GaSb3S3Te3 [Pm], -1.5% uniaxial strain along [010], other dimensions held by r²SCAN+rVV10 -> 589 nm reflectivity 54.27 %, refractive index at a wavelength of 589 nm 4.608, extinction coefficient κ (λ = 589 nm) 2.976, refractive index at a wavelength of 193 nm 1.208, extinction coefficient κ (λ = 193 nm) 1.732
WCu3 [Fm-3m], -3.6% biaxial strain in the (001) plane, other dimensions held by EAM (force field) -> E_strained − E_unstrained 34.49 meV per atom, mean in-plane stress (negative in compression) -12.22 GPa